Calculated properties

compound, symmetry, theory, calculated VBM–CBM gap [eV]
AgCu3O4, "P4_2/m, #84", HSE06 hybrid DFT, 1.35